Crystal, Symmetry, Theory, Bulk modulus [GPa]
MgPdNiIn, F-43m, PBEsol, 124